Formula; Case; Functional; Remark; Segregation energy from the same sort of site in bulk RuAl (negative if bound) at the most stable site [eV]
Mn_Ru defect at the Σ9 (221)[1-10] symmetric tilt GB in CsCl-type RuAl; solute concentration per unit boundary area: 1.25 nm⁻²; r²SCAN; not checked against measurements; -0.35